At the r²SCAN level, monoclinic Ga2Pt2NbTa (space group Pm, #6) shows a density of states effective mass for electrons of 0.32 m0, an effective density of states in the conduction band at 300 K of 4.5e+18 cm^-3, an energy difference between the first and second conduction bands of 0.06 eV, an effective hole mass of 0.38 m0, a density of states effective mass of holes of 2.1 m0 and an effective density of states in the valence band at 300 K of 7.4e+19 cm^-3.
According to r²SCAN, tetragonal Ga4Cu3MgSr2 (space group P-4m2, #115) has a shortest Cu–Ga distance of 2.51 Å, a shortest Mg–Ga distance of 2.67 Å and a shortest Sr–Ga distance of 3.27 Å.
According to r2SCAN+rVV10, PbSnGeBr6 (space group P42nm) has an atomic volume of 34.3 Å3/atom.
At the r²SCAN level, Mg2TiPd9 (space group P4/mmm) shows a ħω_p of 4.29 eV, a root mean square (RMS) electron velocity on the Fermi surface of 3.55 ×10⁵ m/s, a ρ0 × λ of 11.5 ×10⁻¹⁶ Ω m², a minimum plasma frequency of 3.24 eV, a maximum plasma frequency of 4.72 eV and a ρ0λ along the best axis of 9.97 ×10⁻¹⁶ Ω m².
According to r²SCAN, trigonal ScY2S3 (space group P-3m1, #164) has a shortest Sc–S distance of 2.64 Å and a shortest Y–S distance of 2.75 Å.
At the r²SCAN level, monoclinic Cs2OHF (space group P2_1/m, #11) shows a Cs 5p orbital occupancy per atom of 5.9, a centre of gravity of the occupied Cs 5p states with respect to the top of the valence band of -6.77 eV, an O 2p orbital occupancy per atom of 5.2, a centre of gravity of the occupied O 2p states with respect to the top of the valence band of -1.03 eV, a H 1s orbital occupancy per atom of 0.3 and a centre of gravity of the occupied H 1s states with respect to the top of the valence band of -4.00 eV.
According to r²SCAN, ZrTa5C6 (space group C2/m) has a width of the hyperbolic region of 0.00 eV and a mean interband ε″ (800–2500 nm) of 15.
At the r²SCAN level, TaCo2Ir (space group I-4m2) shows a Ta local moment of -0.21 μB and an Ir local moment of 0.16 μB.
According to r²SCAN, Y2Zn2In (space group P4/mbm) has an atomic volume of 22.7 Å3/atom.
At the r2SCAN+rVV10 level, monoclinic ScRbI4 (space group C2/c, #15) shows a Rb 4p orbital occupancy per atom of 6.0, a centre of gravity of the occupied Rb 4p states with respect to the top of the valence band of -10.10 eV, a Sc 3d orbital occupancy per atom of 1.6, an I 5p orbital occupancy per atom of 5.4 and a centre of gravity of the occupied I 5p states with respect to the top of the valence band of -1.35 eV.
At the r²SCAN level, filled skutterudite Ru4ThP12 shows a shear modulus of 128 GPa, a modulus of elasticity of 310 GPa, a Poisson's ratio of 0.21, a crystal density of 6.36 g/cm3, a bulk modulus (K) of 178 GPa and a universal anisotropy index (5G_V/GR + KV/KR − 6) of 0.00.
At the HSE level, orthorhombic C3H3Cu3I3N3 (space group Pnma, #62) shows a calculated E_gap of 1.99 eV.